According to a search for hops corrected in HSE06 (with a learned potential, which alone relaxed some or all structures), orthorhombic-I hafnium oxide in Pbca, No. 61 has a HSE06 diffusion barrier for interstitial copper along the most favourable path of 1.24 eV.
According to a search for hops corrected in HSE06 (with a learned potential, which alone relaxed some or all structures), wurtzite-derived zinc silicon nitride (ion: Cu, by: interstitial, directions: 1) has a HSE06 diffusion barrier for interstitial copper along the most favourable path of 0.51 eV.